Computed values

Q: What does HSE06 give for a Ru dopant on an In site in a-InGaZnO₄ (remark: this method missed its lab check; a learned potential made the glass)?
A: The standard deviation over sites of the vertical level above valence band (charge +3 to +2) is 0.48 eV, the standard deviation over sites of the vertical level above valence band (charge +2 to +1) is 0.28 eV, the standard deviation over sites of the vertical level above valence band (charge +1 to +2) is 0.18 eV, the standard deviation over sites of the vertical level above valence band (charge 0 to +1) is 0.19 eV and the standard deviation over sites of the vertical level above valence band (charge -1 to 0) is 0.41 eV.

Task: estimate the HSE06 result for Re substituting for Al in non-crystalline Al₄₀O₆₀ (remark: this method missed its lab check; a learned potential made the glass).
Answer: standard deviation over sites of the vertical level above valence band (charge +3 to +2) 0.41 eV, standard deviation over sites of the vertical level above valence band (charge +2 to +1) 0.35 eV, standard deviation over sites of the vertical level above valence band (charge +1 to +2) 0.47 eV, standard deviation over sites of the vertical level above valence band (charge +1 to 0) 0.13 eV, standard deviation over sites of the vertical level above valence band (charge 0 to +1) 0.35 eV and standard deviation over sites of the vertical level above valence band (charge -1 to 0) 0.71 eV

Task: estimate the HSE06 result for Pb on Hf's site in amorphous HfSiO4 (remark: this method missed its lab check; a learned potential made the glass).
Answer: standard deviation over sites of the vertical level above valence band (charge 0 to -1) 0.36 eV, standard deviation over sites of the vertical level above valence band (charge -1 to 0) 0.33 eV, standard deviation over sites of the vertical level above valence band (charge -1 to -2) 0.20 eV and standard deviation over sites of the vertical level above valence band (charge -2 to -1) 0.32 eV